DFT results

compound  symmetry  system  functional  remark  result
niobium nitride  P6₃mc  -  LDA  -  density of states within about 0.2 eV of the Fermi level 0.295 states/eV per atom; mean Fermi velocity 3.445 10⁵ m/s
rubidium fluorosulfite  P2₁/m  +2% biaxial (001) strain at constant perpendicular cell length  PBEsol  doubtful  hole mass (harmonic mean over directions) 4.591 m_e
MnSbS₂Br  C2/m  spin-restricted  PBEsol  -  energy relative to the ferromagnetic start 910.2 meV per Mn atom
Ti₂PbCN₂  P3m1  -  MACE-MPA-0 (machine-learned potential)  -  volume 13.0 Å³ per atom
AgNiSb₂  P3̄m1  -  PBEsol  -  theoretical band gap 0.00 eV
Li₂HCl  R3̄m  -  SevenNet-l3i5 (machine-learned potential)  -  volume 13.3 Å³ per atom
Sr2ZnWO6  P21/c  -0.75% uniaxial strain along [010]  HSE06@PBE  -  theoretical smallest direct gap 5.112 eV
Ni₄AgCuSn₂  R3̄m  -  MACE-MPA-0 (machine-learned potential)  -  elastic constant C44 28.23 GPa